Task: estimate the r²SCAN result for M-type LuTaO4 (C2/c) (-2.4% biaxial strain in (001), no Poisson relaxation) (remark: without LO-TO splitting).
Answer: highest phonon wavenumber at q = 0 (without LO–TO splitting) 855 cm⁻¹

Q: What does HSE give for silver aluminum oxide (AgAlO2) (P63/mmc) ((11-20) plane strained biaxially by -0.75%)?
A: The calculated electronic band gap is 3.0 eV.
As measured, unstrained AgAlO2 (β, cristobalite type) has a band gap of 2.95 eV.